Calculated properties

## RbIn3S5 (P2/m), (001) surface, ending in half a plane of Rb over S, from the bulk band edges
r2SCAN+rVV10 results
VBM depth below vacuum: 5.3 eV

## enargite (Cu3AsS4), (100) surface plane, Cu2S2 termination above CuAsS2, from the bulk band edges
HSE06 results
VBM depth below vacuum: 6.2 eV

## orthorhombic Ag2GeTe3 (100) (Cmc21, orthorhombic), AgTe termination above GeTe, from the bulk band edges
r2SCAN+rVV10 results
VBM depth below vacuum: 4.9 eV

## tetragonal TiLaNaO4 (001) (P4/nmm, tetragonal), Na termination above O, from the bulk band edges
HSE06 results
VBM depth below vacuum: 5.9 eV

## rhombohedral NbLi7O6 (0001) (R3, rhombohedral), 3 Li termination above 3 O and Li, from the bulk band edges
HSE06 results
VBM depth below vacuum: 5.2 eV

## Na3InCl6 (P-31c), (0001) surface, ending in Na over 3 Cl, from the bulk band edges
HSE06 results
VBM depth below vacuum: 9.8 eV

## hexagonal V3AsTe3 (11-20) (P63/m, hexagonal), half a layer of As termination above V, from the bulk band edges
HSE06 results
VBM depth below vacuum: 5.0 eV

## MnMo2F12 (P-1), (001) surface, ending in F over F and F, from the bulk band edges
HSE06 results
VBM depth below vacuum: 8.1 eV

## SrRhTeO6 (P312), (10-11) surface, ending in 2 O over Rh, from the bulk band edges
HSE06 results
VBM depth below vacuum: 7.1 eV

## tetragonal ordered Hf0.5Zr0.5O2 (101) (I41md, tetragonal), 2 O termination above 2 O and HfZr3, from the bulk band edges
r2SCAN results
VBM depth below vacuum: 7.5 eV

## tetragonal Al2MgSiN4 (102) (I-42m, tetragonal), 2 N termination above MgAl2Si, from the bulk band edges
HSE06 results
VBM depth below vacuum: 6.6 eV

## monoclinic AgTiO5As (11-1) (C2/c, monoclinic), O termination above Ti, from the bulk band edges
r2SCAN results
VBM depth below vacuum: 6.2 eV

## hexagonal Sn3BaO4 (11-20) (P-62c, hexagonal), half a layer of Sn termination above half a layer of O, half a layer of Sn and BaO, from the bulk band edges
r2SCAN results
VBM depth below vacuum: 4.2 eV

## orthorhombic ordered Hg0.25Zn0.75S (010) (Pmn21, orthorhombic), Zn2S2 termination above S, from the bulk band edges
HSE06 results
VBM depth below vacuum: 6.6 eV

## rhombohedral BiSiTe3 (0001) (R-3, rhombohedral), 3 Te termination above Si, from the bulk band edges
r2SCAN+rVV10 results
VBM depth below vacuum: 5.0 eV

## orthorhombic SnSr2 (101) (Pnma, orthorhombic), Sn termination above Sr, from the bulk band edges
HSE06 results
VBM depth below vacuum: 3.1 eV

## tetragonal ZnCa2N2 (001) (I4/mmm, tetragonal), Ca termination above N, from the bulk band edges
r2SCAN results
VBM depth below vacuum: 2.0 eV

## rhombohedral Ge3As2Se6 (01-111) (R-3m, rhombohedral), Se termination above Ge3As2Se4, from the bulk band edges
r2SCAN+rVV10 results
VBM depth below vacuum: 4.6 eV

## tetragonal Zr2Sr3O7 (100) (I4/mmm, tetragonal), Zr2Sr3O7 termination above Zr2Sr3O7, from the bulk band edges
HSE06 results
VBM depth below vacuum: 5.2 eV

## orthorhombic ordered Sn0.25Ge0.75Te (100) (Pmn21, orthorhombic), Ge2Te2 termination above SnGeTe2, from the bulk band edges
HSE06 results
VBM depth below vacuum: 4.5 eV

## monoclinic Mo2Ba5O10 (010) (Cc, monoclinic), half a layer of Ba4O2 termination above O, from the bulk band edges
HSE06 results
VBM depth below vacuum: 2.3 eV

## orthorhombic MgGeN2 (010) (Pna21, orthorhombic), N termination above MgGe, from the bulk band edges
r2SCAN results
VBM depth below vacuum: 5.9 eV

## monoclinic MnZnSi2O6 (010) (C2/c, monoclinic), Zn (out of ZnO2) termination above 2 O (out of ZnO2) and Mn, from the bulk band edges
HSE06 results
VBM depth below vacuum: 6.5 eV

## Sr2Ca2SbAsO (I4mm), (110) surface, ending in half a plane of Ca over Sr2SbAsO, from the bulk band edges
HSE06 results
VBM depth below vacuum: 2.8 eV

## monoclinic CuRbCl3 (100) (C2/c, monoclinic), RbCl termination above Cl, from the bulk band edges
r2SCAN results
VBM depth below vacuum: 5.8 eV

## hexagonal delafossite ScCuO2 (10-10), CuO2 termination above 2 Sc, from the bulk band edges
r2SCAN results
VBM depth below vacuum: 5.1 eV

## La2O2(O2) (C2/m), (11-1) surface, ending in O over O and La, from the bulk band edges
HSE06 results
VBM depth below vacuum: 6.1 eV

## stannite SnMnCu2Se4 (103), half a layer of Cu termination above Se and Sn, from the bulk band edges
HSE06 results
VBM depth below vacuum: 5.6 eV

## monoclinic ZnLa2O4 (111) (C2/m, monoclinic), Zn termination above O, from the bulk band edges
r2SCAN results
VBM depth below vacuum: 5.2 eV

## tetragonal ordered Hf0.5Ti0.5O2 (001) (I-4m2, tetragonal), O termination above Ti, from the bulk band edges
HSE06 results
VBM depth below vacuum: 7.7 eV

## orthorhombic InScBa2S5 (100) (Cmc21, orthorhombic), InScBa2S5 termination above InScBa2S5, from the bulk band edges
HSE06 results
VBM depth below vacuum: 5.5 eV

## monoclinic WCrLaCaO6 (10-1) (Pc, monoclinic), half a layer of O termination above 2 O, O, CaLaCrW, O and 2 O, from the bulk band edges
r2SCAN+U results
VBM depth below vacuum: 4.5 eV